Compound	Space group	Method	Result
rhombohedral O8 Rh4 Y1	#166	r2SCAN	formation energy -1.4 eV/atom
AcBO3	Pnma	r2SCAN	hole mass (along b) 1.1 m_e; hole mass (along c) 5.8 m_e; hole mass (along a) 17 m_e
orthorhombic Ba3 In1 Sb3	#62	r2SCAN+rVV10 shifted to the HSE06 gap	computed onset above band gap 0.35 eV; onset of direct absorption at 10 per μm 1.81 eV; direct absorption at 589 nm 21 per μm; efficiency of an ideal solar cell 0.5 μm thick by direct absorption 16.3 %
NaNb3O8	Pmmn	r2SCAN	elastic constant (C11) 229 GPa; elastic constant (C12) 52.1 GPa; elastic constant (C13) 35.0 GPa; elastic constant (C22) 137 GPa; elastic constant (C23) 39.5 GPa; elastic constant (C33) 67.4 GPa